DFT results

r2SCAN run on a-InGaZnO4, O atom (bonded to 1 In, 1 Ga and 2 Zn; 3.16 Å from the defect) at interstitial H (charge +1; as a hydroxyl; nearest metals Ga at 2.4 Å, Ga at 2.5 Å, Zn at 2.7 Å, Ga at 3.0 Å and Ga at 3.1 Å) (remark: not checked against measurements; a learned potential made the glass; without the cell's charged background, about 0.2 eV higher per unit of positive charge; with the core hole its sign may differ) finished: O 1s binding energy shift in the initial-state approximation, relative to the O mean in the pristine film = 0.06 eV, O 1s BE shift (initial state only, same atom, defective minus pristine) = 0.10 eV
r2SCAN run on In-Zn-O in the amorphous phase (In:Zn at. ratio 5:1), O atom (bonded to 3 In; 3.11 Å from the defect) at an O vacancy holding two H (charge 0; as two H on metals; the missing O was bonded to 4 In and 1 Zn; nearest metals Zn at 1.7 Å, In at 2.4 Å, In at 2.6 Å, In at 2.7 Å and In at 2.7 Å) (remark: not checked against measurements; a learned potential made the glass; with the core hole its sign may differ) finished: O 1s binding energy shift in the initial-state approximation, relative to the O mean in the pristine film = -0.07 eV, O 1s BE shift (initial state only, same atom, defective minus pristine) = 0.00 eV